We ran r²SCAN on an AlGaInAs3(11-20) slab (P3m1, #156) (4.1 Å thick film) and found that its surface energy is 0.54 J/m².
When the (001) surface of HfTiO4 (C2/m) (21.6 Å film) is calculated with GGA-PBE (remark: doubtful: it includes the strain energy of another functional's geometry), the surface energy is 1.49 J/m².
When the (100) surface of cassiterite (SnO2) (7.2 Å thick film) is calculated with rigid-ion Morse (force field), the surface energy is 2.19 J/m².
We ran PET-MAD-S 1.6 (machine-learned potential) on a Ga2NAs(11-20) slab (P3m1, #156) (7.3 Å thick film) and found that its surface energy is 0.13 J/m².
When a SnZnAsSb(11-20) slab (R3m, #160) (4.3 Å thick film) is calculated with GGA-PBEsol, the surface energy is 0.46 J/m².
When a Sn2Cd2Ni3(110) slab (C2/m, #12) (11.6 Å thick film) is calculated with GGA-PBE, the surface energy is 1.01 J/m².
We ran PET-OMat-S (machine-learned potential) on the (100) surface of KMgBi (P4/nmm) (12.2 Å film) and found that its surface energy is 0.35 J/m².
When the (100) surface of NbW2CN2 (C2) (12.1 Å film) is calculated with GGA-PBEsol, the surface energy is 3.38 J/m².
When an ordered Ca0.75Sr0.25(111) slab (Pm-3m, #221) (9.7 Å thick film) is calculated with DFT-LDA, the surface energy is 0.64 J/m².
We ran PET-OMat-S (machine-learned potential) on a BiKO3(11-20) slab (R-3c, #167) (9.1 Å thick film) and found that its surface energy is 0.63 J/m².
When the (010) surface of HfZrO4 (Pc) (15.7 Å film) is calculated with DFT-LDA (remark: doubtful: it includes the strain energy of another functional's geometry), the surface energy is 1.79 J/m².
We ran SevenNet-l3i5 (machine-learned potential) on a ZnO(10-10) slab (8.4 Å thick film) and found that its surface energy is 0.84 J/m².
When the (010) surface of TiPdSi2 (Pmc21) (9.6 Å film) is calculated with PET-OMat-S (machine-learned potential), the surface energy is 1.28 J/m².
When a Cu5Ni(110) slab (P4/mmm, #123) (3.6 Å thick film) is calculated with GGA-PBEsol, the surface energy is 2.00 J/m².
When a ZnPbS2(010) slab (Cm, #8) (5.7 Å thick film) is calculated with GGA-PBEsol (remark: doubtful: the cells may differ in a second way, such as a distortion that only some of them made, so their differences needn't come from the stated change), the surface energy is 0.57 J/m².
When a PdPtGe2(100) slab (Pmn21, #31) (7.3 Å thick film) is calculated with GGA-PBEsol, the surface energy is 1.40 J/m².
We ran WC on an AlPt(110) slab (P4/mmm, #123) (13.7 Å thick film) (remark: doubtful: it includes the strain energy of another functional's geometry) and found that its surface energy is 1.06 J/m².
When a tetragonal InLiO2(110) slab (7.7 Å thick film) is calculated with GGA-PBEsol, the surface energy is 1.52 J/m².
When a W2CSi(11-20) slab (P-6m2, #187) (10.4 Å thick film) is calculated with r²SCAN, the surface energy is 2.70 J/m².
Experimentally, Ti (phase not stated) has a mean surface energy of 1.7 J/m² (high temperature, printed temperature unit doubtful). When the (10-10) surface of Ti (P6/mmm) (18.5 Å film) is calculated with GGA-PBE, the surface energy is 2.40 J/m².
When an ordered W0.4Mo0.6(100) slab (C2/m, #12) (12.9 Å thick film) is calculated with PET-OMAD-S (machine-learned potential), the surface energy is 3.23 J/m².
When a rutile MgF2(001) slab (P42/mnm, #136) (10.7 Å thick film) is calculated with GGA-PBEsol, the surface energy is 1.04 J/m².
When an ordered Mg0.5Zn0.5O(11-20) slab (P3m1, #156) (8.2 Å thick film) is calculated with GGA-PBE (remark: doubtful: it includes the strain energy of another functional's geometry), the surface energy is 1.31 J/m².
We ran GGA-PBEsol on an Al2InN2As(11-20) slab (P3m1, #156) (5.2 Å thick film) and found that its surface energy is 0.90 J/m².